Within r²SCAN, P-4m2 InAlP2 doped with 1.4×10²¹ cm⁻³ Mg (12.5% of the Al sites) (ordered alloy, periodic array of neutral dopants, at the undoped r2SCAN lattice, no spin-orbit coupling) (remark: not checked against measurements) is found to have a Fermi level below the valence band edge (undoped host with as many holes in rigid bands) of 0.297 eV and a density of states at the Fermi level (undoped host with as many holes in rigid bands) of 9.4e+21 per eV per cm³.
Within HSE, a defect pair of an aluminum dopant on an yttrium site and a hafnium dopant on an yttrium site in cubic yttrium sesquioxide (charge 0, spin 1/2, on the Y site with 6 O at a mean 2.28 Å and the Y site with 6 O at a mean 2.28 Å, about C1 symmetry, nucleus: Al with 4 O at 1.81 to 1.88 Å, part of the defect, 3.37 Å from the atom with the most spin) (remark: the isotropic part lacks core polarization) is found to have a principal ²⁷Al hyperfine value (smallest in size) of 13.9 MHz, a principal ²⁷Al hyperfine value (middle in size) of 14.1 MHz and a principal ²⁷Al hyperfine value (largest in size) of 15.2 MHz.
sulfur interstitial in the subsurface region of PtSi(011) (Si-terminated) (axes b < a < c, 1.3 S atoms/nm², most stable site 2.37 to 4.73 Å deep) was studied in rev-vdW-DF2 (remark: metastable, as a structure with a displaced host atom lies lower), where its vibrational frequency of S in the fixed host (lowest of three modes) equals 332 cm⁻¹, its vibrational frequency of S in the fixed host (middle of three modes) equals 362 cm⁻¹ and its vibrational frequency of S in the fixed host (highest of three modes) equals 409 cm⁻¹.
Within optB88-vdW//rev-vdW-DF2, the reaction CH2C(CH2)NH2* → CH2C(CH2)NH* + H* on Al/Cu-terminated η2-CuAl(001) (axes b < c < a) (remark: the same calculation in rev-vdW-DF2 missed its lab check) is found to have an activation barrier from the adsorbed reactant of 1.11 eV.
Within PBE0-D3(BJ)//ωB97X-D3(BJ), the gas-phase DEA channel Cr(C6H6)(CO)2 + e⁻ → Cr(CO)2⁻ + C6H6 (remark: not checked against measurements; a ground state's spin is unsure) is found to have a thermochemical threshold energy at 0 K of 1.18 eV.
The reaction SiH3* + H* → SiH2* + H2(g) (elimination from an adsorbed fragment; the group's H leaves with the other site's H) at an atom of a step's edge and a top atom bonded to it (C-SiH3 and Si-H) on otherwise H-passivated 4H-SiC(0001) surface with bilayer-high steps (2.62 nm² cell) was studied in transition-state theory on ωB97M-V//r2SCAN+rVV10 (remark: not checked against measurements), where its log10 of the rate constant of crossing the barrier in s⁻¹ (from the start of the path, 1100 °C) equals 1.1, its log10 of the rate constant of crossing the barrier in s⁻¹ (from the start of the path, 1350 °C) equals 3.0 and its log10 of the rate constant of crossing the barrier in s⁻¹ (from the start of the path, 1600 °C) equals 4.5.
Within rev-vdW-DF2//r2SCAN+rVV10, the reaction Zr* + F* + HCl(g) → ZrCl* + HF(g) at a top Zr atom (originally bonded to 6 F; already out on the surface, 6.4 Å from its lattice site) on fluorinated m-ZrO2(-111), F areal density 18.0 × 10¹⁴ cm⁻² (in a rebuilt form of the surface, 1.33 nm² cell) (remark: not checked against measurements; the surface has many rebuilt forms, and lower ones may exist; the surface is metastable, as it has a lower form) is found to have a reaction energy of the ligand's uptake of 0.26 eV.
The recoil ejection of WH from the surface of initially bare W(110), then modified (added H: 21.2 per nm²) (kick along the outward normal to the group WH as a whole with ligands that it shared with its neighbours, which has 10 W-W, 3 W-H and 1 H-W bonds to the surface and whose W lies 1.21 Å below the highest atom, 0.85 nm² cell at 0 K) was studied in r2SCAN molecular dynamics (remark: not checked against measurements), where its outward kinetic energy left to the WH4 once it has escaped (estimated after a recoil of 10.95 eV) equals 0.09 eV and its outward kinetic energy left to the WH4 once it has escaped (estimated after a recoil of 16.32 eV) equals 5.65 eV.
A defect pair of a gallium-on-zinc antisite defect and a zinc-on-gallium antisite defect in indium gallium zinc oxide in No. 10 (with its cations ordered, net spin 1 μB at charge +1 and 0 μB at charge 0, in a metastable form at charge +1) was studied in HSE06 + one-dimensional multiphonon theory (remark: other routes probably dominate; such values missed their lab check badly, and real capture can be far faster), where its direct multiphonon capture cross-section at 300 K (electron capture at charge +1) equals 4.4e-23 cm², its direct multiphonon capture cross-section at 450 K (electron capture at charge +1) equals 1.1e-21 cm², its direct multiphonon capture coefficient at 300 K (electron capture at charge +1) equals 1e-15 cm³/s and its activation energy of the capture cross-section near 300 K (electron capture at charge +1) equals 0.20 eV.
Migration of the Ir_N–V_N pair in Al1 N2 Ti1 in No. 141 (an ordered alloy) was studied in r²SCAN (remark: this method missed its lab check), where its activation energy of diffusion at a fixed vacancy concentration equals 2.43 eV.
Within RPBE on rescaled r2SCAN geometries, an added oxygen atom in amorphous Ni50Ta50 (in one cell, at the most stable site, with nearby atoms Ta 2.06, Ta 2.10, Ta 2.18, Ta 2.20, Ta 2.31 Å away, without zero-point energy) (remark: not checked against measurements; the glass itself settled at a site, which makes this unsure; a most stable site has a host atom moved to another place, and a lower one may have been missed; a learned potential made the glass) is found to have a solution energy at the most stable site (per atom, from triplet O2 gas) of -3.44 eV.
Al(acac)(CH3)2 adsorbed on Rh(100) (acac: acetylacetonate) was studied in detailed balance with unit sticking on r2SCAN+rVV10//rev-vdW-DF2 (remark: the same calculation in rev-vdW-DF2 missed its lab check on binding energies), where its log10 of the desorption rate constant in s⁻¹ (200 °C) equals -11.4, its log10 of the desorption rate constant in s⁻¹ (300 °C) equals -5.9 and its log10 of the desorption rate constant in s⁻¹ (400 °C) equals -2.0.